Simulation summary

crystal, symmetry, system, theory, remark, result
addition reaction MoO2Br2 + CH3OH → MoO(CH3O)(OH)Br2 in the gas phase, -, -, ωB97X-D3(BJ), -, Hirshfeld partial charge on Mo in the reaction product 0.86 e
Ga2O3, "C2/m, No. 12", "β-Ga2O3 structure, b < c < a, β = 104°, (100)[001] shear, other stress components relaxed", r2SCAN, -, shear-induced dilatation at 1.4% shear strain 0.0 %; shear-induced dilatation at 3.5% shear strain -0.1 %; shear-induced dilatation at 7% shear strain -0.2 %; shear-induced dilatation at 10.5% shear strain -0.4 %; shear-induced dilatation at 14% shear strain -0.5 %; shear-induced dilatation at 17.5% shear strain -0.6 %
amorphous In-Ga-Zn oxide (In:Ga:Zn = 1:3:2), -, O atom (of those within 4 Å) whose 1s level changes most at an O vacancy (charge 0), LAK ΔSCF on r2SCAN geometries, not checked against measurements; a learned potential made the glass, "O 1s BE shift vs. the defect-free film's O mean (average of 18 sites) 0.21 eV; O 1s chemical shift with respect to the average O 1s binding energy in the defect-free film, lowest of 18 sites -0.61 eV; XPS binding-energy shift of O 1s from the oxygen average in the defect-free film (highest value among 18 sites) 0.91 eV; 1-standard-deviation spread of the O 1s XPS chemical shift over 18 sites 0.46 eV; average O 1s BE shift for the 4 sites with 2 Ga and 1 Zn nearest neighbors (vs. the O mean in the defect-free film) 0.23 eV; average O 1s BE shift for the 3 sites with 1 Ga and 3 Zn nearest neighbors (vs. the O mean in the defect-free film) -0.30 eV"
the reaction NH3* → NH2* + H* on Ir(211), -, -, non-spin-polarized r2SCAN+rVV10//rev-vdW-DF2, the same calculation in rev-vdW-DF2 missed its lab check; these minima needn't be the lowest, forward reaction barrier relative to the local minimum directly before the TS 0.900 eV; intrinsic reverse barrier from the local minimum adjoining the transition state on the product side 1.569 eV
amorphous oxide with a metal composition of In:Ga:Zn = 4:1:1, -, "O atom (bonded to 1 In, 1 Ga and 1 Zn at 1.89 to 2.09 Å), quenched structure 1, no defects", r2SCAN with semicore states, such values missed their lab check; a learned potential made the glass, NQCC C_Q for ¹⁷O 4.54 MHz
gaseous PbOCl, -, name: chlorooxolead, ωB97M-V//ωB97X-D3(BJ), -, proportion of O 2p character in the extra electron's orbital in the optimised anion structure 82 %; proportion of Cl 3p character in the extra electron's orbital in the optimised anion structure 7 %; proportion of Pb 6p character in the extra electron's orbital in the optimised anion structure 5 %; root-mean-square radius of the excess electron's orbital at the optimized anion geometry 1.5 Å
the gas-phase dissociative ionization e⁻ + Hf(MeCp)2(OMe) → Hf(MeCp)2⁺ + OCH3 + 2 e⁻, -, -, B2GP-PLYP-D3(BJ)//ωB97X-D3(BJ), not checked against measurements, reaction threshold energy from thermochemistry at 0 K 10.32 eV
pristine TiN(100) against an amorphous HfO2 surface carrying 6.7 OH groups per nm², -, "initial uptake of ZrCl4 with no inhibitor, at 10 Pa precursor", transition-state theory on rev-vdW-DF2//r2SCAN+rVV10 (no better than guessing on published processes), "this method missed its lab check on sticking probabilities; first steps on ideal surfaces, not a film's selectivity; one patch of a glass that a learned potential made; this approach missed its lab check on selectivity; uptake on HfO2 may be too high; uptake on TiN(100) may be too high", log10 of the uptake rate on TiN(100) over that on HfO2 at 150 °C 0.0; log10 of the uptake rate on TiN(100) over that on HfO2 at 250 °C 0.0; log10 of the uptake rate on TiN(100) over that on HfO2 at 350 °C 0.0